DFT results

| Compound | System | Theory | Nearest-neighbour C_ads–Ir_surf distance [Å] | d(C–H) in the adsorbate [Å] | d(C–O) in the adsorbate [Å] | d(O–H) in the adsorbate [Å] |
|---|---|---|---|---|---|---|
| CHOH adsorbed on Ir(111) precovered with 5.8 CH3C per nm² | 1.03 nm² cell | rev-vdW-DF2 | 2.09 | 1.10 | 1.38 | 0.99 |